Computed values

pseudobrookite magnesium dititanate, substitutional vanadium on the titanium site, 1 of 12 replaced
functional: DFT (r2SCAN)
calculated E_LUMO − E_HOMO: 1.205 eV

monoclinic ordered In₀.₂₅Al₀.₇₅Sb (010) surface [Cm, No. 8], 6.6 Å thick
functional: DFT (r2SCAN)
calculated energy band gap: 0.34 eV